Simulation summary

clean RuAl(110), surface Ru atom (bonded to H, 6 Al and 4 Ru, and to Al of the adsorbate; 0.1 Å above the adsorbate-free surface's top heavy atom; one of 2 alike) beside intact adsorbed AlH3(NMe3), coverage 1.00 per nm² | PBEsol ΔSCF on r2SCAN+rVV10 geometries (remark: its lab check passed, but had no case like this; partly dissociated, with a bond stretched by over 18%) | Ru 3d5/2 relative binding energy (substrate line set to zero) 0.26 eV